Computed values

r²SCAN on HSE06 geometries run on monoclinic HfO2, Os-for-Hf substitution (OsHf), charge -3, spin 1/2, about C1 symmetry (remark: this charge is never the stable one) finished: total spin population on the Hf atoms = -0.04 electrons, total spin population on the O atoms = 0.17 electrons, total spin population on the Os atoms = 0.87 electrons